Crystal & System & Theory & Remark & Result \\
\hline
Ru(0001) with a quarter monolayer of atomic oxygen adsorbed at hcp hollows in a (2×2) arrangement & C atom (bonded to 2 H and 2 C; one of 2 alike) of intact adsorbed (benzene)(1,3-cyclohexadiene)ruthenium, adsorption density 0.99 nm⁻² & r2SCAN ΔSCF on r2SCAN+rVV10 geometries & its lab check passed, but had no case like this; the hole is probably overscreened in this small cell & core-level C 1s binding energy (from the Fermi level, calibrated to one measured line) 284.30 eV \\
amorphous SiO2 with 4.1 OH per nm² & C atom (in C2H5; bonded to 2 H and C, and to Si of the surface) of reacted AlEt3 (split into C4H10Al (on O) and C2H5 (on Si)), coverage 0.69 per nm² & r2SCAN ΔSCF on r2SCAN+rVV10 geometries & its lab check passed, but had no case like this; one small patch, and a learned potential made the glass; the surface is metastable, as it has a lower form; other products may be lower & core-level C 1s binding energy (from the vacuum level of the adsorbate-free surface, calibrated to one measured line) 289.98 eV \\
hydroxylated monoclinic HfO2 (-111) facet with 2.3 terminal OH and 2.3 μ-OH groups per nm² & C atom (bonded to N and 2 C; C-N 1.36 Å, C-C 1.40 to 1.41 Å) of intact adsorbed benzotriazole, adsorption density 0.76 nm⁻² & r2SCAN ΔSCF on r2SCAN+rVV10 geometries & its lab check passed, but had no case like this & core-level C 1s binding energy (from the vacuum level of the adsorbate-free surface, calibrated to one measured line) 290.96 eV \\